trigonal CuZn₃O₄ (P3m1) (lattice fixed to that of CdZn₃O₄) was studied in PBE+U+D3(BJ) (remark: doubtful: the run may have ended in a false, metastable or unconverged electronic or spin state), where its magnetic moment equals 0.00 μB/atom.
Within DFT-PBE, a nanosheet of Ti₂Sn₂ReSe₁₀ is found to have a magnetic moment of 0.04 μB/atom.
Within HSE03, cubic CoMgTi₄O₈ (F4̄3m) (remark: doubtful) is found to have a magnetic moment of 0.07 μB/atom.
Within r²SCAN+rVV10, orthorhombic Pb₂RuTaO₆ (Pmm2) is found to have a magnetic moment of 0.10 μB/atom.
Within DFT-PBEsol, tetragonal ScCuMn₂S₄ (P4/mmm) (at 8 GPa) is found to have a magnetic moment of 0.27 μB/atom.
Within RPBE, tetragonal Fe₃Ir₂Co₃Ga₂ (P4mm) is found to have a magnetic moment of 1.43 μB/atom.
Within AM05, cubic Fe₅Pt₃ (Im3̄m) is found to have a magnetic moment of 1.98 μB/atom.
rhombohedral iron(III) fluoride (R3̄c) was studied in DFT-PBE (remark: not the ground state), where its magnetic moment equals 1.25 μB/atom.
Cr2CN (P4/mmm) was studied in LDA (VWN), where its magnetic moment equals 0.00 μB/atom.
orthorhombic V₂GeO₄F₂ (Pnma) ((100) plane strained biaxially by +2%, remaining dimensions unchanged) was studied in DFT-HSE06, where its magnetic moment equals 0.44 μB/atom.
Within LAK, L12 PtNi3 (Pm-3m) is found to have a magnetic moment of 0.77 μB/atom. When it is measured, the saturation moment per atom is 0.38 μB (Cu3Au type (L1_2), ordered, annealed, ordered; extrapolated to 0 K).
Within DFT (LDA), MnFe3Co2Ni2 (Fmmm) (+2% biaxial strain in the (001) plane) is found to have a magnetic moment of 2.01 μB/atom.
Within DFT-r2SCAN, VPtS2Se2 (P3m1) is found to have a magnetic moment of 0.18 μB/atom.
orthorhombic FeIrNi₂ (Pmm2) (at 12 GPa) was studied in DFT-PBE, where its magnetic moment equals 1.04 μB/atom.
Within DFT-r2SCAN, hexagonal MoVTe₄ (P6̄m2) is found to have a magnetic moment of 0.17 μB/atom.
rhombohedral Fe₄Co (R3̄m) was studied in BLYP, where its magnetic moment equals 2.35 μB/atom.